With r2SCAN on r2SCAN+rVV10 geometries, we obtain for a surface Ga atom (bonded to 3 O, and to N of the adsorbate; 1.1 Å below the adsorbate-free surface's top heavy atom) beside the adsorbed product of the step O-Hf(NEtMe)3* + H2O → O-Hf(NEtMe)2(OH)* + HNEtMe (earlier: Hf(NEtMe)4 binds at O-H and loses NEtMe as HNEtMe) on a-InGaZnO$_4$ with OH coverage of 6.9 nm⁻² (surface coverage 0.86 nm⁻²) (remark: one small patch, and a learned potential made the glass; the surface is metastable, as it has a lower form; the product may have lower forms) a ground-state q$_{Bader}$(Ga) of 1.83 e and a final-state partial charge on Ga from Bader analysis, including the charge of the core hole of 2.19 e.